rhombohedral Fe7Pt6 (R-3m) by PET-OMat-S (machine-learned potential) -> isotropic shear modulus μ (Hill approximation) 73.86 GPa, Hill-averaged Young's modulus 198.5 GPa, C11 299.2 GPa, C12 146.3 GPa, C13 149.2 GPa, C33 455.4 GPa
monoclinic BaCa3Ru4O12 (Pm) by SevenNet-0 (machine-learned potential) -> isotropic shear modulus μ (Hill approximation) 49.64 GPa, Hill-averaged Young's modulus 134.6 GPa, highest zone-center phonon frequency of the computed cell 517.4 1/cm, mixing enthalpy with respect to Pnma CaRuO3 and Pnma BaRuO3 26.98 meV/atom, VRH Poisson's ratio 0.355, isotropic aggregate VP 6.186 km s⁻¹
orthorhombic Bi2S2Se (Immm) by GGA-PBEsol -> isotropic shear modulus μ (Hill approximation) 12.93 GPa, Hill-averaged Young's modulus 34.96 GPa, VRH Poisson's ratio 0.352, isotropic aggregate VP 2.989 km s⁻¹, transverse elastic wave velocity in the polycrystal 1.428 km s⁻¹
monoclinic CdSbO2F (P21/m) by SevenNet-0+D3(BJ) (machine-learned potential) (remark: doubtful: the cell is unstable against strain in DFT) -> isotropic shear modulus μ (Hill approximation) 13.24 GPa, Hill-averaged Young's modulus 36.63 GPa, VRH Poisson's ratio 0.383
tetragonal LaTiIr2Ga (I-4m2) by PET-OMat-S (machine-learned potential) -> isotropic shear modulus μ (Hill approximation) 22.23 GPa, Hill-averaged Young's modulus 63.11 GPa, C11 154.4 GPa, C12 113.9 GPa, C13 114.0 GPa, C33 189.7 GPa
monoclinic Ni3Pd2Ag3 (C2) by MACE-MPA-0 (machine-learned potential) -> isotropic shear modulus μ (Hill approximation) 45.33 GPa, Hill-averaged Young's modulus 121.0 GPa, highest zone-center phonon frequency of the computed cell 208.9 1/cm, mixing enthalpy with respect to Fmmm Pd5Ag3 and Fmmm Ni5Ag3 23.95 meV/atom, VRH Poisson's ratio 0.334, isotropic aggregate VP 4.258 km s⁻¹
orthorhombic Hg3STe2 (Imm2) by GGA-PBEsol -> isotropic shear modulus μ (Hill approximation) 14.38 GPa, Hill-averaged Young's modulus 39.11 GPa, VRH Poisson's ratio 0.360, isotropic aggregate VP 2.885 km s⁻¹, transverse elastic wave velocity in the polycrystal 1.350 km s⁻¹, Debye characteristic temperature from elastic data 143.8 K
cubic ordered InSb0.75P0.25 (P-43m) by MACE-MPA-0 (machine-learned potential) -> isotropic shear modulus μ (Hill approximation) 17.89 GPa, Hill-averaged Young's modulus 47.28 GPa, highest zone-center phonon frequency of the computed cell 271.0 1/cm, mixing enthalpy with respect to F-43m InP and F-43m InSb 18.08 meV/atom, VRH Poisson's ratio 0.322, empirical-model Hv 2.701 GPa